First-principles data

r²SCAN run on Zn3MgO4 (Cm), (010) surface plane, 6.5 Å film (remark: doubtful: it includes the strain energy of another functional's geometry) finished: surface energy = 1.25 J/m2
SCAN run on rock-salt lead(II) selenide, (110) surface plane, 19.8 Å film (remark: doubtful: it includes the strain energy of another functional's geometry) finished: surface energy = 0.44 J/m2
PBE run on copper indium telluride (C2/m), (010) surface plane, 8.3 Å film finished: surface energy = 0.27 J/m2
PBEsol run on In6PSb5 (P-3m1), (10-10) surface plane, 3.7 Å film (remark: doubtful: it includes the strain energy of another functional's geometry) finished: surface energy = 0.49 J/m2
PBEsol run on dinickel silicide (Pnma), (100) surface plane, 9.8 Å film finished: surface energy = 2.12 J/m2
PBE+D3(BJ) run on SrGa4 (I4/mmm), (100) surface, 6.6 Å film (remark: doubtful: it includes the strain energy of another functional's geometry) finished: surface energy = 0.92 J/m2
WC run on body-centered cubic niobium metal, (001) surface plane, 8.2 Å film (remark: doubtful: it includes the strain energy of another functional's geometry) finished: surface energy = 2.58 J/m2 [experiment: Nb (Im-3m): mean surface energy 2.1 J/m² (high temperature, printed temperature unit doubtful)]
MACE-MPA-0 (machine-learned potential) run on CoMnSi (Pnma), (100) surface plane, 5.6 Å film finished: surface energy = 2.22 J/m2
LDA (VWN) run on Al2Pd (Fm-3m), (111) surface plane, 10.3 Å film (remark: doubtful: it includes the strain energy of another functional's geometry) finished: surface energy = 1.24 J/m2
PBE run on Pb2W (P6222), (0001) surface plane, 10.2 Å film finished: surface energy = 0.45 J/m2
PBE run on δ-Al3Ni2, (10-10) surface plane, 10.5 Å film finished: surface energy = 2.18 J/m2
PBEsol run on Cd2SSe (P3m1), (11-20) surface, 8.4 Å film finished: surface energy = 0.33 J/m2
PBE run on WTaSi4 (Cmmm), (010) surface plane, 8.0 Å film (remark: doubtful: it includes the strain energy of another functional's geometry) finished: surface energy = 2.22 J/m2
WC run on PVO4 (I-4), (100) surface plane, 10.5 Å film (remark: doubtful: it includes the strain energy of another functional's geometry) finished: surface energy = 0.69 J/m2
PBE run on Al3As2Bi (I-4m2), (100) surface, 4.2 Å film (remark: doubtful: it includes the strain energy of another functional's geometry) finished: surface energy = 0.45 J/m2
PBE run on Al2Ga3Sb5 (Imm2), (100) surface plane, 4.3 Å film (remark: doubtful: it includes the strain energy of another functional's geometry) finished: surface energy = 0.42 J/m2